[r2SCAN+U] HgCrF6 (P-1): fully spin-polarised energy range at the top of the valence band = 0.82 eV, energy of the other spin channel's band edge above the conduction band minimum = 1.37 eV
[r2SCAN+rVV10] Pb2UCl8 (C2/m): fully spin-polarised energy range at the top of the valence band = 1.58 eV, energy of the other spin channel's band edge above the conduction band minimum = 0.73 eV
[r2SCAN+rVV10] LiCeEuSe3 (Cmcm): fully spin-polarised energy range at the top of the valence band = 1.84 eV, energy of the other spin channel's band edge above the conduction band minimum = 0.19 eV